First-principles data

substrate-free ZrO2 film with a thickness of 5 cation layers, cut parallel to the (010) plane of the polar Pca21 crystal, polar axis along c, clean surfaces by r²SCAN+rVV10 (remark: not checked against measurements; it may have no barrier to the lower form; only metastable) -> surface stress along the cell's 5.08 Å edge (positive if tensile) 3.15 N/m, surface stress perpendicular to the cell's 5.08 Å edge (positive if tensile) 4.75 N/m, magnitude of the shear surface stress along the cell's 5.08 Å edge 4.68 N/m